Task: estimate the PW6B95-D3(BJ)//ωB97X-D3(BJ) result for the reactant complex of the gas-phase protolysis MoO2(acac)2 + H2O2 → MoO2(acac)(OOH) + Hacac (singlet; Hacac: acetylacetone (enol), acac: acetylacetonate) (remark: not checked against measurements).
Answer: H_rel (298 K, separated reactants as zero) -39.5 kJ/mol

Q: What does PW6B95-D3(BJ)//ωB97X-D3(BJ) give for the product complex of the gas-phase ligand exchange Al(CH3)2Cl + SiF4 → Al(CH3)ClF + SiF3CH3 (singlet) (remark: not checked against measurements)?
A: The H_rel (298 K, separated reactants as zero) is -110.7 kJ/mol.

Q: What does r2SCAN-D4//ωB97X-D3(BJ) give for the prereactive complex in the gas-phase abstraction reaction of RuH2(PF3)4 with NH2 forming RuH(PF3)4 and NH3 (S = 1/2) (remark: not checked against measurements)?
A: The H_rel (298 K, separated reactants as zero) is -12.7 kJ/mol.

Q: What does r2SCAN-D4//ωB97X-D3(BJ) give for the product complex of the gas-phase ligand exchange Ru(acac)2(CO)2 + Al(CH3)2Cl → Ru(acac)Cl(CO)2 + Al(acac)(CH3)2 (singlet; acac: acetylacetonate) (remark: not checked against measurements)?
A: The H_rel (298 K, separated reactants as zero) is -102.4 kJ/mol.

Task: estimate the ωB97M-V//ωB97X-D3(BJ) result for the reactant complex (RC) of the protolysis Ru(NH2)Cl3(g) + NH3(g) → Ru(NH2)2Cl2(g) + HCl(g) (singlet state) (remark: not checked against measurements).
Answer: H_rel (298 K, separated reactants as zero) -134.1 kJ/mol

Task: estimate the PBE0-D3(BJ)//ωB97X-D3(BJ) result for the product complex for the gas-phase protonolysis reaction IrF6 + PH3 → Ir(PH2)F5 + HF (quartet spin state) (remark: not checked against measurements; strong spin-orbit coupling is left out).
Answer: H_rel (298 K, separated reactants as zero) -120.2 kJ/mol

Q: What does PBE0-D3(BJ)//ωB97X-D3(BJ) (ωB97X-V for some structures) give for the product complex of the gas-phase ligand exchange RuF5 + Al(C2H5)3 → Ru(C2H5)F4 + Al(C2H5)2F (quartet) (remark: not checked against measurements)?
A: The H_rel (298 K, separated reactants as zero) is -498.3 kJ/mol.

Task: estimate the PW6B95-D3(BJ)//ωB97X-D3(BJ) result for an intermediate of the gas-phase ligand exchange MoH(O)2Cl + BH3 → MoH2(O)2 + BH2Cl (singlet, with both the old and the new bonds) (remark: not checked against measurements).
Answer: H_rel (298 K, separated reactants as zero) -77.7 kJ/mol

Q: What does PBE0-D3(BJ)//ωB97X-D3(BJ) give for the reactant complex of the gas-phase insertion MoH2(EtCp)2 + SiF2 → MoH(SiHF2)(EtCp)2 (singlet) (remark: not checked against measurements)?
A: The H_rel (298 K, separated reactants as zero) is -66.4 kJ/mol.

Task: estimate the r2SCAN-D4//ωB97X-D3(BJ) (ωB97X-V for some structures) result for an intermediate of the gas-phase ligand exchange WO(CH3)3F + Al(CH3)3 → WO(CH3)4 + Al(CH3)2F (singlet, with both the old and the new bonds) (remark: not checked against measurements).
Answer: H_rel (298 K, separated reactants as zero) -80.2 kJ/mol

Task: estimate the PBE0-D3(BJ)//ωB97X-D3(BJ) result for the product complex of the gas-phase ligand exchange Mo((CH3)3CN)2(N(CH3)2)2 + SiH2Cl2 → MoH((CH3)3CN)2(N(CH3)2) + SiHCl2N(CH3)2 (singlet state) (remark: not checked against measurements).
Answer: H_rel (298 K, separated reactants as zero) -63.4 kJ/mol

Q: What does ωB97M-V//ωB97X-D3(BJ) give for the reactant complex of the gas-phase oxidative addition RhCp(CO) + HBr → RhHCpBr(CO) (singlet) (remark: not checked against measurements)?
A: The H_rel (298 K, separated reactants as zero) is -74.6 kJ/mol.

Task: estimate the r2SCAN-D4//ωB97X-D3(BJ) result for the entrance complex for the Al(CH2)(CH3)Cl + HF abstraction channel of the gas-phase F + Al(CH3)2Cl reaction (S = 1/2) (remark: not checked against measurements).
Answer: H_rel (298 K, separated reactants as zero) -365.0 kJ/mol

Task: estimate the r2SCAN-D4//ωB97X-D3(BJ) result for the pre-reaction complex of the gas-phase ligand exchange Ga(C2H5)3 + SiCl(CH3)3 → Ga(C2H5)2Cl + Si(CH2CH3)(CH3)3 (singlet state) (remark: not checked against measurements).
Answer: H_rel (298 K, separated reactants as zero) -28.6 kJ/mol

Task: estimate the ωB97M-V//ωB97X-D3(BJ) result for the reactant complex (RC) of the protolysis Sn(CH3O)Cl3(g) + CH3OH(g) → Sn(CH3O)2Cl2(g) + HCl(g) (singlet state) (remark: not checked against measurements).
Answer: H_rel (298 K, separated reactants as zero) -52.0 kJ/mol

Q: What does ωB97M-V//ωB97X-D3(BJ) give for the reactant complex of the gas-phase addition MoO2(acac)2 + BH3 → MoH(O)(BH2O)(acac)2 (singlet; acac: acetylacetonate) (remark: not checked against measurements)?
A: The H_rel (298 K, separated reactants as zero) is -75.2 kJ/mol.

Q: What does PBE0-D3(BJ)//ωB97X-D3(BJ) give for the reactant complex of the gas-phase abstraction Cu(Me-amd) + CH3 → Cu(CH3NC(CH3)NCH2) + CH4 (doublet; Me-amd: N,N'-dimethylacetamidinate) (remark: not checked against measurements)?
A: The H_rel (298 K, separated reactants as zero) is -169.4 kJ/mol.

Q: What does PBE0-D3(BJ)//ωB97X-D3(BJ) give for the post-reaction complex of the ligand exchange NbH3Cl2 + AlH3 → NbH4Cl + AlH2Cl in the gas phase (singlet state) (remark: not checked against measurements)?
A: The H_rel (298 K, separated reactants as zero) is -150.2 kJ/mol.

Task: estimate the PW6B95-D3(BJ)//ωB97X-D3(BJ) result for the reactant complex (RC) of the protolysis WO2(CH3O)Cl(g) + CH3OH(g) → WO2(CH3O)2(g) + HCl(g) (singlet state) (remark: not checked against measurements).
Answer: H_rel (298 K, separated reactants as zero) -49.6 kJ/mol

Task: estimate the PW6B95-D3(BJ)//ωB97X-D3(BJ) result for the reactant complex of the gas-phase ligand exchange Ir(cod)Cp + AlCl3 → Ir(cod)Cl + AlCpCl2 (singlet; cod: 1,5-cyclooctadiene) (remark: not checked against measurements).
Answer: H_rel (298 K, separated reactants as zero) -72.0 kJ/mol

Q: What does PW6B95-D3(BJ)//ωB97X-D3(BJ) give for the post-reaction complex of the ligand exchange TiBr4 + In(CH3)3 → Ti(CH3)Br3 + In(CH3)2Br in the gas phase (singlet state) (remark: not checked against measurements)?
A: The H_rel (298 K, separated reactants as zero) is -75.2 kJ/mol.

Q: What does PW6B95-D3(BJ)//ωB97X-D3(BJ) give for the reactant complex (RC) of the protolysis RhCl(CO)2(g) + CH3CH2OH(g) → Rh(CH3CH2O)(CO)2(g) + HCl(g) (singlet state) (remark: not checked against measurements)?
A: The H_rel (298 K, separated reactants as zero) is -116.8 kJ/mol.

Q: What does r2SCAN-D4//ωB97X-D3(BJ) give for the post-reaction complex of the ligand exchange InF3 + BBr3 → InBrF2 + BBr2F in the gas phase (singlet state) (remark: not checked against measurements)?
A: The H_rel (298 K, separated reactants as zero) is -224.6 kJ/mol.

Q: What does r2SCAN-D4//ωB97X-D3(BJ) give for the reactant complex of the gas-phase protolysis Cu(dmap)2 + HN(CH3)2 → Cu(N(CH3)2)(dmap) + Hdmap (doublet; Hdmap: 1-dimethylamino-2-propanol, dmap: 1-dimethylamino-2-propoxide) (remark: not checked against measurements)?
A: The H_rel (298 K, separated reactants as zero) is -29.4 kJ/mol.